Relaxed structures from a DFT study of O on As's site at the As core of the 30° Shockley partial in AlAs (F-43m)

They can include metastable forms and reference structures, such as a clean host or a free molecule. Learned potentials proposed many of the starting structures, and made any amorphous part.

The defect in the dipole's cell (Al288As287O, charge -3), relaxed in r2SCAN:
576
Lattice="21.4726 -19.6914 0.9582 20.3661 19.6914 -0.876 0 0 16.0645" pbc="T T T"
As 12.525 9.429 -0.357
Al 28.762 10.304 -0.354
Al 12.533 6.952 -0.294
As 26.471 9.419 -0.254
As 17.219 6.129 -0.197
As 24.197 6.132 -0.182
Al 19.541 6.941 -0.171
Al 26.506 6.963 -0.244
As 19.515 9.399 -0.187
Al 14.857 10.234 -0.245
Al 21.835 10.218 -0.187
As 14.876 12.697 -0.224
As 21.83 12.67 -0.153
Al 17.21 13.51 -0.155
Al 24.147 13.498 -0.189
Al 17.274 3.667 -0.132
Al 24.263 3.674 -0.122
As 24.164 15.934 -0.114
As 17.264 15.968 -0.068
Al 19.602 16.8 -0.047
Al 12.905 -2.867 0.169
Al 26.9 -2.876 0.227
As 10.618 -3.703 0.263
As 29.34 -6.972 0.402
Al 10.678 -6.142 0.358
As 31.685 -3.603 0.375
As 8.364 -6.939 0.526
Al 31.666 -6.092 0.485
Al 6.088 -2.845 0.68
Al 34.042 -2.819 0.827
Al 4.031 0.367 0.935
As 41.292 -0.43 1.035
As 6.208 -0.5 1.136
Al 38.998 0.403 1.112
As 34.21 -0.372 1.222
As 4.31 2.824 1.286
Al 6.698 3.551 1.539
Al 34.552 3.759 1.47
As 6.699 6.053 1.518
As 34.587 6.211 1.498
As 32.241 3.027 1.629
Al 9.023 6.916 1.618
Al 29.954 7.038 1.636
As 29.927 9.485 1.636
Al 11.35 10.262 1.63
As 13.726 6.145 1.736
As 11.47 2.839 1.76
Al 13.775 3.678 1.821
Al 27.727 3.687 1.822
As 20.715 6.124 1.842
As 27.668 6.149 1.758
Al 23.031 6.944 1.827
Al 16.049 6.953 1.802
As 16.029 9.416 1.775
As 22.997 9.398 1.815
Al 18.355 10.227 1.821
Al 25.312 10.226 1.768
As 25.301 12.67 1.798
As 30.078 -0.432 1.917
As 18.463 2.854 1.892
As 25.425 2.853 1.891
Al 20.778 3.666 1.901
As 18.361 12.686 1.854
Al 20.686 13.506 1.866
As 20.724 15.961 1.95
Al 23.05 16.802 1.913
As 9.416 -0.453 1.99
As 16.265 -0.415 1.985
As 23.249 -0.437 2.034
Al 11.674 0.378 2.002
Al 18.572 0.395 2
Al 25.555 0.394 2.003
Al 16.392 -2.87 2.141
As 18.784 -16.824 2.208
Al 21.119 -16.018 2.187
As 18.817 -6.971 2.246
Al 21.137 -6.168 2.248
As 14.091 -3.688 2.182
As 21.071 -3.707 2.166
Al 23.389 -2.895 2.182
As 21.167 -13.552 2.26
Al 23.508 -12.77 2.286
Al 16.536 -12.687 2.301
As 23.509 -10.295 2.302
As 16.53 -10.231 2.31
Al 18.849 -9.43 2.281
As 25.818 -7.011 2.321
Al 14.154 -6.141 2.275
As 28.093 -3.704 2.277
Al 9.482 -2.886 2.293
Al 30.414 -2.836 2.31
Al 32.211 0.673 2.298
Al 25.839 -9.484 2.381
Al 11.881 -9.408 2.395
As 11.848 -6.962 2.359
Al 28.139 -6.167 2.385
As 30.503 -10.289 2.507
As 32.837 -6.946 2.525
Al 7.24 -6.168 2.592
As 7.216 -3.749 2.642
Al 35.182 -6.156 2.732
As 35.234 -3.694 2.816
Al 37.592 -2.884 2.908
As 2.817 -0.432 2.924
Al 0.554 0.399 3.019
As 37.829 -0.429 3.107
Al 35.528 0.376 3.208
As 35.676 2.861 3.435
Al 33.43 7.031 3.519
As 7.914 2.758 3.589
As 31.101 6.279 3.645
Al 10.236 3.615 3.729
Al 31.146 3.842 3.666
As 10.214 6.1 3.65
Al 12.532 6.953 3.723
As 12.524 9.43 3.661
Al 28.778 10.266 3.677
As 28.893 2.863 3.82
As 17.23 6.137 3.822
As 24.197 6.128 3.834
Al 19.55 6.946 3.847
Al 26.506 6.962 3.772
As 19.52 9.403 3.83
As 26.475 9.412 3.764
Al 14.856 10.241 3.773
Al 21.84 10.222 3.828
As 14.868 12.706 3.795
Al 24.155 13.505 3.819
Al 8.017 0.273 3.886
As 21.949 2.845 3.92
As 14.979 2.866 3.852
Al 17.291 3.677 3.889
Al 24.256 3.67 3.892
As 21.838 12.674 3.861
Al 17.203 13.514 3.866
As 24.175 15.946 3.888
As 12.86 -0.423 4.027
As 19.757 -0.427 4.025
As 26.689 -0.43 4.044
Al 15.135 0.407 4.003
Al 22.065 0.386 4.023
Al 28.992 0.383 3.962
As 17.251 15.973 3.96
Al 19.589 16.802 3.974
As 22.252 -16.829 4.2
Al 17.621 -16.001 4.229
Al 24.61 -16.029 4.238
Al 17.642 -6.148 4.246
As 17.574 -3.691 4.16
As 24.573 -3.721 4.216
Al 12.938 -2.875 4.196
Al 19.886 -2.884 4.156
As 24.657 -13.559 4.317
As 17.682 -13.533 4.294
Al 20.007 -12.726 4.273
As 20.011 -10.261 4.288
Al 22.339 -9.462 4.303
Al 15.365 -9.409 4.321
As 15.329 -6.956 4.284
As 22.311 -6.996 4.267
Al 24.636 -6.185 4.31
As 10.653 -3.714 4.3
Al 26.892 -2.881 4.251
As 27.016 -10.3 4.413
As 13.05 -10.213 4.395
As 29.344 -6.961 4.419
Al 10.694 -6.154 4.384
As 31.7 -3.591 4.387
Al 27.007 -12.786 4.456
Al 29.338 -9.444 4.492
Al 31.672 -6.083 4.5
As 8.395 -6.989 4.579
Al 6.105 -2.842 4.692
Al 34.08 -2.845 4.83
Al 4.033 0.37 4.941
Al 32.283 0.675 4.887
As 41.219 -0.427 5.101
Al 38.931 0.406 5.167
As 6.208 -0.506 5.267
As 34.424 -0.435 5.254
As 4.297 2.834 5.284
Al 6.689 3.547 5.544
Al 34.577 3.765 5.466
As 6.699 6.051 5.529
As 34.597 6.215 5.506
As 32.285 3.01 5.645
Al 9.021 6.914 5.631
Al 11.348 10.263 5.646
Al 29.952 7.039 5.677
As 29.933 9.481 5.681
As 11.469 2.835 5.773
Al 13.776 3.677 5.835
Al 27.717 3.69 5.813
As 13.726 6.144 5.751
As 27.665 6.15 5.775
Al 23.035 6.946 5.844
Al 16.049 6.955 5.817
As 16.03 9.417 5.789
As 23.001 9.4 5.831
Al 18.357 10.227 5.836
Al 25.316 10.228 5.783
As 25.306 12.674 5.809
As 18.472 2.857 5.915
As 25.417 2.852 5.904
Al 20.785 3.669 5.922
As 20.72 6.127 5.861
As 18.366 12.686 5.867
Al 20.691 13.508 5.877
Al 23.062 16.805 5.916
As 9.413 -0.453 5.958
As 16.304 -0.415 6.033
As 30.276 -0.364 5.961
Al 11.671 0.375 6.02
Al 18.601 0.398 6.03
Al 25.52 0.393 6.029
As 20.735 15.964 5.96
As 23.223 -0.44 6.053
As 18.758 -16.82 6.23
Al 21.09 -16.006 6.21
As 14.112 -3.694 6.21
As 21.065 -3.711 6.181
Al 16.409 -2.872 6.164
Al 23.382 -2.897 6.199
As 21.157 -13.54 6.283
Al 16.544 -12.685 6.314
Al 23.492 -12.736 6.319
As 23.506 -10.269 6.326
As 16.532 -10.229 6.324
Al 18.852 -9.43 6.297
As 18.815 -6.971 6.261
As 25.826 -6.996 6.339
Al 21.136 -6.172 6.265
Al 14.165 -6.145 6.298
As 28.118 -3.679 6.291
Al 9.496 -2.874 6.312
Al 30.445 -2.798 6.324
Al 25.842 -9.47 6.401
Al 11.886 -9.414 6.418
As 11.86 -6.97 6.386
Al 28.15 -6.149 6.402
As 30.502 -10.29 6.523
As 32.834 -6.946 6.543
Al 7.247 -6.167 6.615
As 7.227 -3.742 6.666
Al 35.176 -6.155 6.759
As 35.218 -3.692 6.858
Al 37.573 -2.876 6.936
As 2.834 -0.428 6.946
Al 0.567 0.401 7.04
As 37.77 -0.417 7.178
Al 35.472 0.44 7.301
As 35.671 2.902 7.468
Al 33.432 7.014 7.534
As 7.907 2.756 7.6
Al 10.227 3.614 7.737
Al 31.125 3.769 7.659
As 10.211 6.098 7.664
As 31.115 6.219 7.655
Al 12.528 6.95 7.737
As 12.523 9.427 7.677
Al 28.773 10.285 7.704
As 28.858 2.883 7.826
As 17.226 6.136 7.839
Al 26.508 6.961 7.792
As 19.52 9.405 7.846
As 26.475 9.416 7.784
Al 14.856 10.234 7.788
Al 21.842 10.225 7.843
As 14.874 12.698 7.809
Al 24.161 13.508 7.828
Al 8.094 0.273 7.894
Al 29.021 0.431 7.912
As 21.957 2.847 7.941
As 14.97 2.863 7.871
Al 17.285 3.676 7.907
Al 24.264 3.674 7.912
As 24.198 6.132 7.853
Al 19.548 6.947 7.863
As 21.841 12.679 7.875
Al 17.208 13.51 7.878
As 24.186 15.952 7.897
As 26.719 -0.422 8.03
Al 15.122 0.404 8.026
As 17.261 15.969 7.965
Al 19.597 16.801 7.981
As 12.841 -0.427 8.054
As 19.765 -0.428 8.059
Al 22.068 0.388 8.053
As 22.244 -16.827 8.209
Al 24.596 -16.026 8.235
As 17.58 -3.695 8.185
As 24.578 -3.715 8.229
Al 12.943 -2.877 8.215
Al 19.89 -2.886 8.177
Al 17.625 -15.991 8.26
As 24.653 -13.559 8.332
As 17.681 -13.525 8.316
Al 20.006 -12.721 8.3
As 20.011 -10.257 8.309
Al 22.34 -9.46 8.333
Al 15.366 -9.417 8.34
As 15.333 -6.963 8.306
As 22.312 -6.993 8.288
Al 17.645 -6.152 8.266
Al 24.638 -6.181 8.327
As 10.661 -3.72 8.313
Al 26.899 -2.875 8.26
As 27.014 -10.305 8.429
As 13.051 -10.226 8.415
As 29.34 -6.968 8.437
Al 10.699 -6.156 8.403
As 31.685 -3.602 8.408
Al 27.005 -12.791 8.467
Al 29.336 -9.451 8.509
Al 31.666 -6.09 8.52
As 8.39 -6.965 8.614
Al 6.125 -2.856 8.723
Al 34.041 -2.818 8.861
Al 4.003 0.38 8.98
As 41.27 -0.432 9.131
Al 38.982 0.406 9.177
As 6.225 -0.469 9.274
As 34.209 -0.371 9.255
As 4.281 2.834 9.281
Al 34.552 3.759 9.504
As 6.691 6.042 9.543
As 34.588 6.21 9.531
Al 6.667 3.538 9.556
Al 9.014 6.899 9.647
As 32.242 3.026 9.661
Al 29.959 7.028 9.676
As 29.938 9.472 9.687
Al 11.344 10.253 9.664
As 11.447 2.819 9.784
As 13.715 6.135 9.767
As 27.67 6.147 9.793
Al 16.041 6.949 9.835
As 16.025 9.411 9.807
As 23.003 9.408 9.847
Al 25.316 10.238 9.8
As 25.307 12.69 9.826
As 30.076 -0.433 9.949
As 18.469 2.856 9.93
As 25.426 2.853 9.925
Al 13.757 3.668 9.853
Al 20.782 3.67 9.937
Al 27.728 3.686 9.855
As 20.719 6.129 9.877
Al 23.034 6.952 9.861
Al 18.353 10.225 9.853
As 18.362 12.684 9.885
Al 20.689 13.504 9.892
Al 23.044 16.794 9.914
As 9.369 -0.454 10.019
Al 11.636 0.363 10.044
Al 25.555 0.394 10.036
As 20.722 15.957 9.972
As 16.286 -0.416 10.059
As 23.251 -0.437 10.069
Al 18.587 0.397 10.051
Al 21.11 -16.012 10.236
As 14.108 -3.695 10.233
As 21.072 -3.708 10.2
Al 16.405 -2.872 10.184
Al 23.39 -2.895 10.216
As 18.777 -16.821 10.251
As 21.163 -13.548 10.306
Al 16.537 -12.688 10.335
As 16.531 -10.232 10.344
Al 18.85 -9.431 10.317
As 18.818 -6.972 10.28
Al 21.138 -6.168 10.284
Al 14.165 -6.145 10.316
As 28.091 -3.704 10.31
Al 9.508 -2.866 10.315
Al 30.412 -2.837 10.343
Al 32.209 0.672 10.329
Al 23.505 -12.77 10.356
As 23.508 -10.295 10.353
Al 25.838 -9.483 10.42
Al 11.887 -9.412 10.434
As 11.86 -6.967 10.407
As 25.816 -7.011 10.356
Al 28.137 -6.167 10.419
As 30.499 -10.301 10.54
As 32.834 -6.954 10.559
Al 7.24 -6.138 10.651
As 7.223 -3.692 10.72
Al 35.178 -6.162 10.766
As 35.231 -3.699 10.85
Al 37.588 -2.888 10.943
As 2.879 -0.452 10.998
Al 0.595 0.393 11.092
As 37.81 -0.433 11.157
Al 35.515 0.375 11.249
As 35.673 2.86 11.473
Al 7.474 0.03 11.63
As 7.793 2.592 11.598
Al 33.432 7.029 11.553
Al 10.151 3.508 11.745
Al 31.148 3.836 11.701
As 10.171 6.024 11.675
As 31.105 6.27 11.682
As 12.508 9.397 11.693
Al 28.776 10.273 11.712
Al 12.496 6.909 11.752
Al 26.507 6.966 11.804
As 26.474 9.419 11.796
Al 14.841 10.222 11.804
As 14.862 12.691 11.827
Al 24.175 13.538 11.845
As 14.963 2.859 11.882
As 28.893 2.861 11.852
Al 17.281 3.673 11.921
Al 24.258 3.673 11.925
As 17.226 6.134 11.853
As 24.199 6.131 11.866
Al 19.548 6.949 11.879
As 19.525 9.409 11.861
Al 21.847 10.237 11.859
As 21.853 12.697 11.889
Al 17.199 13.503 11.897
As 24.181 16.003 11.911
Al 15.093 0.401 12.049
Al 28.99 0.381 11.994
As 21.953 2.847 11.954
As 17.251 15.964 11.99
Al 19.591 16.789 12.002
As 12.802 -0.428 12.077
As 19.768 -0.427 12.069
As 26.688 -0.432 12.076
Al 22.073 0.388 12.061
As 22.273 -16.839 12.238
As 17.581 -3.694 12.202
As 24.573 -3.722 12.249
Al 12.926 -2.878 12.233
Al 19.891 -2.884 12.193
Al 24.654 -16.107 12.297
Al 17.618 -16 12.27
As 17.679 -13.533 12.331
Al 20.003 -12.727 12.316
As 20.01 -10.262 12.326
Al 22.338 -9.462 12.346
As 15.335 -6.96 12.323
As 22.31 -6.996 12.304
Al 17.647 -6.15 12.282
Al 24.636 -6.186 12.345
As 10.638 -3.704 12.344
Al 26.891 -2.882 12.284
As 24.671 -13.619 12.372
As 27.014 -10.315 12.447
As 13.054 -10.215 12.432
Al 15.369 -9.412 12.357
Al 10.694 -6.143 12.421
As 31.697 -3.596 12.419
Al 27.008 -12.804 12.489
Al 29.336 -9.455 12.524
As 29.341 -6.97 12.451
Al 31.668 -6.089 12.532
As 8.393 -6.976 12.619
O 5.967 -0.773 12.587
Al 6.05 -2.631 12.673
Al 34.076 -2.851 12.863
Al 4.363 0.115 12.922
Al 32.275 0.672 12.919
As 41.221 -0.442 13.133
Al 38.933 0.406 13.202
As 34.411 -0.44 13.29
As 4.402 2.644 13.311
Al 34.574 3.764 13.5
As 34.595 6.213 13.541
Al 6.716 3.529 13.574
As 6.705 6.03 13.56
As 32.283 3.006 13.681
Al 9.024 6.897 13.658
Al 29.952 7.038 13.707
As 29.935 9.479 13.707
Al 11.345 10.253 13.676
As 11.414 2.808 13.795
Al 27.718 3.69 13.844
As 13.705 6.121 13.781
As 27.665 6.151 13.805
Al 16.033 6.939 13.846
As 16.022 9.404 13.82
Al 25.312 10.236 13.812
As 25.289 12.686 13.841
As 9.096 -0.464 13.873
As 18.468 2.855 13.944
As 25.418 2.853 13.936
Al 13.738 3.649 13.859
As 20.718 6.127 13.892
Al 23.033 6.949 13.874
As 22.999 9.405 13.862
Al 18.351 10.22 13.867
As 18.364 12.679 13.898
Al 20.691 13.501 13.91
As 30.271 -0.367 13.993
Al 11.437 0.34 13.979
Al 20.782 3.668 13.953
As 20.729 15.955 13.992
Al 23.055 16.786 13.97
As 16.288 -0.418 14.061
As 23.229 -0.441 14.088
Al 18.59 0.397 14.061
Al 25.524 0.394 14.062
Al 21.11 -16.019 14.248
As 14.102 -3.693 14.246
As 21.068 -3.71 14.217
Al 16.4 -2.874 14.197
Al 23.385 -2.897 14.233
As 18.77 -16.823 14.264
As 21.162 -13.552 14.319
Al 16.541 -12.685 14.349
Al 18.85 -9.43 14.332
As 18.817 -6.972 14.296
Al 21.136 -6.169 14.299
Al 14.163 -6.143 14.331
As 28.117 -3.683 14.323
Al 9.432 -2.843 14.331
Al 23.503 -12.762 14.357
As 23.509 -10.289 14.36
As 16.532 -10.23 14.36
Al 25.841 -9.479 14.433
As 11.858 -6.965 14.419
As 25.825 -7.004 14.371
Al 28.149 -6.153 14.433
Al 30.444 -2.801 14.356
Al 11.886 -9.41 14.45
As 30.501 -10.305 14.552
As 32.832 -6.954 14.574
Al 7.199 -6.098 14.601
As 7.139 -3.639 14.629
Al 35.174 -6.161 14.79
As 35.218 -3.697 14.889
As 2.96 -0.461 14.909
Al 37.574 -2.881 14.966
Al 0.651 0.379 15.009
As 37.76 -0.422 15.201
Al 35.466 0.44 15.331
As 35.672 2.901 15.498
Al 33.43 7.015 15.566
As 7.928 2.766 15.653
Al 31.124 3.769 15.693
As 10.216 6.106 15.7
As 31.114 6.22 15.687
Al 10.236 3.628 15.782
Al 29.021 0.431 15.945
As 14.953 2.857 15.891
As 28.857 2.883 15.858
As 12.744 -0.421 16.007
Al 8.118 0.293 16.006
Al 15.054 0.396 16.02
As 21.955 2.847 15.971
As 19.764 -0.428 16.084
As 26.72 -0.423 16.064
Al 22.067 0.388 16.082
As 22.286 -16.851 16.234
As 17.577 -3.695 16.215
Al 19.887 -2.886 16.208
Al 24.662 -16.116 16.259
Al 17.626 -15.993 16.289
As 24.675 -13.623 16.346
As 17.68 -13.527 16.347
Al 20.005 -12.723 16.328
As 20.012 -10.258 16.34
As 15.331 -6.963 16.338
As 22.313 -6.993 16.317
Al 17.643 -6.151 16.298
As 24.58 -3.717 16.262
As 13.05 -10.226 16.446
Al 22.34 -9.459 16.357
Al 15.364 -9.416 16.372
Al 24.639 -6.182 16.358
Al 27.01 -12.807 16.5
As 27.015 -10.318 16.458
Al 29.336 -9.457 16.537
